First-principles data

| crystal | case | theory | remark | H − H(separated reactants) at 298 K [kJ mol⁻¹] |
|---|---|---|---|---|
| intermediate of the gas-phase oxidative addition Cu(hfac) + Si2H6 → Cu(SiH3)2(hfac) | singlet, with both the old and the new bonds; hfac: hexafluoroacetylacetonate | PW6B95-D3(BJ)//ωB97X-D3(BJ) | not checked against measurements | -98.3 |
| product complex of the gas-phase protolysis Al(N(CH3)2)3 + HCl → Al(N(CH3)2)2Cl + HN(CH3)2 | spin singlet | r2SCAN-D4//ωB97X-D3(BJ) | not checked against measurements | -208.6 |
| encounter complex in the gas-phase protolytic reaction of MoO₂F₂ with CH₃OH yielding MoO₂(CH₃O)F and HF | spin singlet | ωB97M-V//ωB97X-D3(BJ) | not checked against measurements | -60.5 |
| pre-reactive complex of MoO₂Br₂ and C₆H₅OH leading to MoO(OC₆H₅)(OH)Br₂ in the gas phase | singlet; second reactant: a molecular model of a phenolic hydroxyl; surface modeled: an oxidised carbon mask, or a resist | ωB97M-V//ωB97X-D3(BJ) | not checked against measurements | -30.6 |
| post-reactive complex for Ta(CH₃)₃Cl₂ + AlH₃ → TaH(CH₃)₂Cl₂ + AlH₂(CH₃) (ligand exchange, gas phase) | spin singlet | PBE0-D3(BJ)//ωB97X-D3(BJ) | not checked against measurements | -122.8 |
| post-reactive complex for NbF₅ + Si₂H₆ → NbHF₄ + SiH₃SiH₂F (ligand exchange, gas phase) | spin singlet | PW6B95-D3(BJ)//ωB97X-D3(BJ) | not checked against measurements | 12.8 |
| WOCl₃···CH₃Cl product complex formed by gas-phase abstraction from WOCl₄ by CH₃ | in the doublet electronic state | PW6B95-D3(BJ)//ωB97X-D3(BJ) | not checked against measurements; strong spin-orbit coupling is left out | -119.1 |
| the reactant complex of the gas-phase abstraction MoO2I2 + CH3 → MoO2I + CH3I | doublet | PBE0-D3(BJ)//ωB97X-D3(BJ) | not checked against measurements | 3.1 |
| post-reactive complex for NbCl₅ + Zn(C₂H₅)₂ → Nb(C₂H₅)Cl₄ + Zn(C₂H₅)Cl (ligand exchange, gas phase) | spin singlet | ωB97M-V//ωB97X-D3(BJ) | not checked against measurements | -120.6 |
| IrF₅···SiH₃F product complex formed by gas-phase abstraction from IrF₆ by SiH₃ | 2S+1 = 3 | PW6B95-D3(BJ)//ωB97X-D3(BJ) | not checked against measurements; strong spin-orbit coupling is left out | -404.3 |
| reactant complex of the gas-phase reaction Hf(MeCp)2(CH3)2 + Si(O)(OSiH3)2 → Hf(OSi(CH3)(OSiH3)2)(MeCp)2(CH3) | singlet; second reactant: a molecular model of a silanone, which is an Si=O; surface modeled: silica | PW6B95-D3(BJ)//ωB97X-D3(BJ) | not checked against measurements | -109.9 |
| gas-phase adduct of PtCl₂(CO)₂ with N₂H₄ preceding oxidative addition to form Pt(NH₂)₂Cl₂(CO)₂ | spin singlet | ωB97M-V//ωB97X-D3(BJ) | not checked against measurements | -28.3 |